a-InGaZnO4, Ga atom (bonded to 4 O; 3.48 Å from the defect) at an O vacancy holding one H (charge -1; as H on metal; the missing O was bonded to 1 In, 1 Ga and 2 Zn; nearest metals Ga at 2.0 Å, In at 2.1 Å, Zn at 2.3 Å, Zn at 2.4 Å and In at 3.6 Å) by LAK on r2SCAN geometries (remark: such values missed their lab check; a learned potential made the glass; it may ionize in a larger cell; metals trap two of the electrons, and in HSE06 such forms are almost never as stable as charge +1) => NQCC C_Q for Ga-71 15.6 MHz